Computed values

DFT-HSE06 run on β-trisilicon tetranitride (space group P63/m), antimony substitutional on silicon (Sb_{Si}), total magnetization (μB): 1 for q = 0, 0 for q = -1, metastable minimum for q = 0 (remark: it has rearranged away from the named sites; one charge is never the lowest (negative U); such barriers missed their lab check, and real ones can be far lower) finished: classical barrier for electron capture at charge state 0 (configuration-coordinate diagram) = 2.39 eV, non-radiative hole-capture barrier by Marcus theory, starting from charge state -1 = 0.18 eV
optB88-vdW//rev-vdW-DF2 run on reaction Ni(dmap)2* + O* → Ni(CH3N(CH2)CH2CH(CH3)O)(dmap)* + OH* on Ni(111), dmap: 1-dimethylamino-2-propoxide (remark: this method puts whole depositions too far uphill) finished: reaction energy E_rxn, non-interacting separate adsorbates = -0.02 eV
r²SCAN+SOC run on CaAg (space group Cmcm), r2SCAN structure, axes a < c < b finished: Fermi velocity averaged over the Fermi surface = 7.02 ×10⁵ m/s
PBEsol on HSE06 geometries run on alpha-quartz silicon dioxide, silicon vacancy defect (Vac_{Si}), charge -1, spin 1/2, about C1 symmetry, nucleus: O with 2 Si at 1.61 Å, 2.5 Å from the atom with the most spin (remark: this charge is never the stable one) finished: isotropic ¹⁷O HFCC = -14.2 MHz, electron–nuclear dipolar coupling constant T for ¹⁷O (A∥ = A_iso + 2T) = -9.01 MHz, C_Q(¹⁷O) = -5.05 MHz, atomic spin population (Voronoi partitioning) = 0.052 electrons
r²SCAN+rVV10 run on Pca2₁ HfO2 with 6.25% Si on the cation sites, ε_biax = 0%, (111) film, one Hf30Si2O64 SQS, monodomain, axes: 1 long, 3 along P (P = 0 in fluorite) finished: clamped-ion piezoelectric constant e33 = 0.52 C/m², e33 − e33^(0), with e33^(0) the clamped-ion term = -2.54 C/m², C33 (clamped-ion) = 468 GPa
RPBE run on pseudomorphic Os on Mo(110) (remark: the same calculation in r2SCAN+rVV10 missed its lab check on wetting) finished: energy cost per film atom of growing monolayer 1 from strain-free bulk metal (negative when wetting is favoured) = 0.23 eV, energy cost per atom of growing monolayer 2 from strain-free bulk metal = 0.57 eV, energy cost per atom of growing monolayer 3 from strain-free bulk metal = 0.40 eV, energy per unit area to cover the bare substrate with one monolayer taken from the bulk metal = 0.52 J/m^2, per-atom atomization energy of the first adsorbed monolayer, to free atoms and the bare substrate = 7.36 eV, E_buried − E_overlayer per film atom, for the first monolayer under the top substrate layer = 0.33 eV
PBE0-D3(BJ) run on gaseous AlBrI2 finished: d(Al-Br), central atom to ligand = 2.231 Å, d(Al-I), central atom to ligand = 2.447 Å, IAO atomic charge at the Al center = 0.59 e, Q_Bader(Al), central atom = 2.21 e
PBE0-D3(BJ)//ωB97X-D3(BJ) run on the gas-phase dissociative ionization e⁻ + WHF4 → WF4⁺ + H + 2 e⁻ (remark: not checked against measurements) finished: minimum energy thermochemically required for the reaction at 0 K = 11.17 eV
LAK on r²SCAN geometries run on amorphous mixed oxide of indium, gallium and zinc in the atomic proportions 1:3:6, O vacancy (charge +1; the missing O was bonded to 2 Ga and 2 Zn; nearest metals Ga at 1.9 Å, Zn at 2.4 Å, Zn at 2.4 Å, Ga at 2.7 Å and Ga at 3.5 Å) (remark: not checked against measurements; a learned potential made the glass; this form is never the stable one in HSE06) finished: overall ESR hyperfine broadening from In, Ga and H nuclei (standard deviation σ) = 105.1 mT, rms EPR linewidth ΔB_rms (whole pattern, In, Ga and H hyperfine structure, top-contributing nucleus left out) = 2.2 mT, spin participation ratio (as a fraction of a cell of about 150 atoms) = 0.035
ωB97X-D3(BJ) run on exchange reaction MoOF4(g) + Al(CH3)2Cl(g) → MoOClF3(g) + Al(CH3)2F(g) finished: new Mo–Cl bond length in the first product = 2.26 Å, Mayer bond order of the first product's new molybdenum–chlorine bond = 1.08, Mo Hirshfeld charge (first product) = 1.05 e, newly formed Al–F bond distance in product 2 = 1.67 Å, BO_Mayer(Al–F) of the new bond in product 2 = 1.06, q(Al) (Hirshfeld, second product) = 0.65 e
DFT-r2SCAN run on extra Ba atom in organosilicate glass (SiCOH) whose bridges are one-quarter CH2, for q = +1, averaged over cells with only the lowest-energy site of each counted (remark: the glass is a bond-switching model) finished: Bader effective charge of Ba, positive for electron loss = 1.15 e, net spin magnetization = 1 μ_B
DFT-r2SCAN run on amorphous indium zinc oxide with an atomic In:Zn ratio of 1:3, O atom (of a hydroxyl; neighbours Zn at 2.12 Å (which has 5 O), Zn at 2.14 Å (4 O), In at 2.25 Å (5 O); H at 0.972 Å; 0.97 Å from the defect) at an O vacancy holding two H (charge +2; as one H on metal and a hydroxyl; the missing O was bonded to 1 In and 3 Zn; nearest metals Zn at 2.0 Å, Zn at 2.3 Å, Zn at 2.4 Å, In at 2.4 Å and Zn at 3.2 Å) (remark: not checked against measurements; a learned potential made the glass; without the cell's charged background, about 0.2 eV higher per unit of positive charge; with the core hole its sign may differ) finished: initial-state ΔBE(O 1s) vs. the O mean in the defect-free film = 0.95 eV, O 1s binding energy shift in the initial-state approximation, relative to the same atom without the defect = 1.49 eV
DFT-PBEsol run on periodic (100) heterostructure of rutile-structured TiO2 and GeO2, 1 and 1 cation planes in turn, stress-free, space group Cmmm, the ideal rutile cell's axes, single domain at 0 K and fixed strain (remark: the same calculation in r2SCAN+rVV10 missed its lab check; undoped rutile TiO2 comes out much too soft) finished: average static dielectric constant = 81.3, static dielectric constant along the stacking direction = 32.4, ε_a(0) = 32.4, static permittivity ε_b = 32.4, static ε_r along c = 179
r²SCAN+rVV10 run on bare NiAl (110) substrate, surface Al atom (bonded to 6 Ni and 2 Al, and to C and Al of the adsorbate; 0.3 Å above the adsorbate-free surface's top heavy atom) beside intact adsorbed AlEt3, surface coverage 1.08 nm⁻² finished: shortest Al-Ni bond distance = 2.49 Å, length of the longest aluminum–nickel bond = 2.75 Å, d_Al-Al = 2.89 Å, Al–C bond length to the adsorbate = 2.19 Å, bond distance r(Al–Al) to the adsorbate = 2.70 Å
B3LYP-D4/C-PCM run on first intermediate in the wet etching of silicon nitride by H2PO4⁻(aq), modeled as Si-N bond breaking in the Si(NH2)2F-NHSiH3 cluster, 3 further explicit waters, etchant at 1 mol/L, associative path; at this point: adduct finished: d(Si–N) for the bond to the leaving group = 1.730 Å, interatomic distance between Si and O in the new bond = 1.685 Å, angle θ between the newly formed bond and the bond to the leaving group (LG) = 116 °
DFT-r2SCAN run on Cu (space group Fm-3m), Zn-O pair (Zn on Cu's site and interstitial O), 108-site supercell (remark: not checked against measurements) finished: binding energy (most stable structure identified, positive for attraction and negative for repulsion) = 0.073 eV
RPBE ΔSCF on r²SCAN+rVV10 geometries run on uncovered (111) face of CoSi2 with a terminal silicon–cobalt–silicon trilayer, N atom (bonded to 2 C and Sn) of intact adsorbed Sn(NMe2)4, surface coverage 0.91 nm⁻² (remark: its lab check passed, but had no case like this; partly dissociated, with a bond stretched by over 18%; at best metastable, as a reacted form is lower; the hole is probably overscreened in this small cell; a charge-transfer final state, so the main line may lie higher) finished: BE(N 1s) relative to the Fermi edge with single-line experimental calibration = 398.18 eV
r²SCAN+rVV10 run on a-Ta3N5, reaction Ta-N + H2O → Ta-OH + H-N of one molecule with one Ta-N bond, at one Ta–N–Ta bridge of 145° chosen for a low-energy transition state and product, scissile bond 1.93 Å, 6 N around the attacked Ta, 2 Ta around the leaving N (remark: not checked against measurements; a learned potential made the glass; other bonds change too; the search is unsure in glasses with a metal) finished: initial-state energy (molecule next to the bond) referenced to the free gas and the bare glass = -0.49 eV
r²SCAN+rVV10 on rescaled r²SCAN geometries run on nickel monosilicide (space group Pnma), interstitial sulfur atom (S_{i}), most stable site, S takes a site of Ni and pushes that atom out, S next to 2 Ni and 4 Si, host Ni displaced off the lattice sites, S taken from S2 gas (remark: not checked against measurements) finished: solution energy E_sol excluding zero-point energy = 2.81 eV, solution energy including r2SCAN zero-point energy = 2.84 eV
r²SCAN-D4//ωB97X-D3(BJ) run on gaseous SiF3, name: silicon trifluoride (remark: not checked against measurements) finished: vertical IP = 10.72 eV, VEA = 1.41 eV, first VDE of the corresponding monoanion = 2.90 eV
DFT-r2SCAN run on amorphous mixed oxide of indium, gallium and zinc in the atomic proportions 2:1:1, O atom (bonded to 3 In and 1 Ga; to 2 In and 1 Ga without the defect; 2.68 Å from the defect) at interstitial H (charge -1; as H on metal; nearest metals In at 1.8 Å, Ga at 2.4 Å, In at 2.6 Å, In at 3.2 Å and Zn at 3.4 Å) (remark: not checked against measurements; a learned potential made the glass; usually not the lowest form at this charge; includes a lasting rearrangement of the glass; without the cell's charged background, about 0.2 eV higher per unit of positive charge; with the core hole its sign may differ) finished: initial-state ΔBE(O 1s) vs. the O mean in the defect-free film = -0.02 eV, O 1s binding energy shift in the initial-state approximation, relative to the same atom without the defect = 0.23 eV
ωB97M-V/SMD//B3LYP-D4 run on the fifth intermediate in the aqueous cleavage of the Si-N bond of Si(NH2)2F-NH2 (a cluster model of silicon nitride) by HF with H3O⁺, 3 further explicit waters, etchant at 1 mol/L, its parts already together, associative path; at this point: adduct finished: Si-N Wiberg bond order (bond to the leaving group) = 0.48, central Si atomic charge (IAO) = 1.88 e, IAO partial charge of the leaving nitrogen atom = -0.76 e, Wiberg bond index of the newly formed Si–O bond = 0.60
HSE06 on r²SCAN+rVV10 geometries run on AbA BcB CaC AbA BcB CaC AbA BcB-stacked 8-layer WS2, stacking sequence read from the bottom up, capital letters denote anions (remark: not checked against measurements) finished: V_8 − V_7 (mean electrostatic potential at each layer's atoms, layers numbered from the bottom) = -54.3 mV
B2GP-PLYP-D3(BJ)//ωB97X-D3(BJ) run on gas-phase negative ion formation via e⁻ + SnF2Br → SnFBr⁻ + F (remark: not checked against measurements) finished: minimum energy thermochemically required for the reaction at 0 K = 1.34 eV
scalar-relativistic MP2 run on rhodium–tungsten neutral-atom pair in isolation, lowest-lying state found, classical elastic scattering, repulsive part of the interaction, vs. relative kinetic energy (remark: not checked against measurements; far from CCSD(T), as second order isn't enough) finished: σ_m at 100 eV = 4.70 Å²
r²SCAN-D4/SMD//B3LYP-D4 run on the aqueous cleavage of the Si-N bond of Si(NH2)3-NH2 (a cluster model of silicon nitride) by water, 3 further explicit waters, in pure water, associative path (remark: this method missed its lab check) finished: ΔG(separated reactants → reactant complex) at 25 °C = 5.0 kJ/mol, ΔG‡(TS1) vs. separated reactants (Si–O formation, 25 °C) = 62.8 kJ/mol, Gibbs energy change from the separated reactants to the first intermediate (adduct) at 25 °C = -14.5 kJ/mol, free energy of intermediate 2 (an adduct) with respect to the isolated reactants at 25 °C = -14.4 kJ/mol, Gibbs energy at 25 °C of the second transition state, where the silicon–nitrogen bond breaks, referenced to infinitely separated reactants = -10.8 kJ/mol, relative Gibbs energy of the post-reaction complex (25 °C, separated reactants as zero) = -78.3 kJ/mol
r²SCAN + T-matrix and Boltzmann transport run on rutile stannic oxide, germanium substitutional on tin (Ge_{Sn}), charge state 0, 1×10²⁰ defects per cm³ (remark: this method missed its lab check) finished: avg. phonon-defect relaxation rate 1/τ_def (f = 1.5 THz) = 0.31 ns⁻¹, avg. phonon-defect relaxation rate 1/τ_def (f = 2 THz) = 1.0 ns⁻¹, avg. phonon-defect relaxation rate 1/τ_def (f = 3 THz) = 7.0 ns⁻¹, avg. phonon-defect relaxation rate 1/τ_def (f = 4 THz) = 28 ns⁻¹, avg. phonon-defect relaxation rate 1/τ_def (f = 6 THz) = 41 ns⁻¹, avg. phonon-defect relaxation rate 1/τ_def (f = 8 THz) = 71 ns⁻¹
rev-vdW-DF2 run on Mg in place of one Ti atom 1.0 Å below the Si-terminated C54-TiSi2(111) surface, axes a < b < c (remark: the clean surface is partly reconstructed) finished: vertical offset of Mg above the highest atoms of the clean substrate = -0.68 Å, Mg off-centering distance = 0.31 Å, Mg–Si NN distance = 2.58 Å, AIM atomic charge q_Mg = 1.49 e, maximum host-atom displacement Δr_max = 0.39 Å
PBE0-D3(BJ)//ωB97X-D3(BJ) run on DEA reaction of an isolated Se(OH) molecule yielding Se⁻ and neutral OH (remark: not checked against measurements) finished: minimum energy thermochemically required for the reaction at 0 K = 0.83 eV
scalar-relativistic PBE0 run on chlorine–iron neutral-atom pair in isolation, energies in the center-of-mass system, collision at zero impact parameter, lowest state found (remark: not checked against measurements) finished: internuclear separation at closest approach for E = 1000 eV = 0.4749 Å, internuclear separation at closest approach for E = 3000 eV = 0.3183 Å
DFT-PBEsol run on h-BN-like Al0.67Sc0.33N with 8.33% Lu substitution on the cation sublattice, layers constrained to be planar, zero stress, one Al28Sc16Lu4N48 special quasirandom structure (SQS) (remark: not checked against measurements) finished: lattice parameter a = 3.481 Å, c lattice parameter = 4.337 Å
r²SCAN+rVV10 on r²SCAN geometries run on interstitial Li in amorphous Al2SiO5, mean over the most stable site of each cell (remark: not checked against measurements; a learned potential made the glass; charge or spin leaves the guest in some cells) finished: (+/0) donor level above the valence band = 4.28 eV